First-principles data

formula, symmetry, case, theory, remark, relaxation volume ΔV_rel of the 0 charge state [Å3]
3C-SiC, F-43m, "interstitial Fe, in the lowest form on its migration path", DFT-r2SCAN, not checked against measurements, 9.6